Computed values

Crystal; Symmetry; System; Theory; Surface energy γ [J/m^2]
Sr2RuTaO6; C2/m, monoclinic; (31-2) slab; r²SCAN; 1.5
Ca2GaGeN; P21/m, monoclinic; (001) slab; r²SCAN; 0.7
Cr2TeO6; P42/mnm; (211) surface; r²SCAN; 1.4
Zr2NiAl3; R-3m, rhombohedral; (12-32) slab, no spin; PBEsol; 2.1
Y3HgS; Pnma; (101) surface; r²SCAN; 1.1
Nb6MoRu; I4/mmm, tetragonal; (100) slab; r2SCAN+rVV10; 2.9
V13Re2; P-1, triclinic; (131) slab; r²SCAN; 2.8
FeGa2S4; P-3m1, trigonal; (0001) slab; r2SCAN+rVV10; 0.1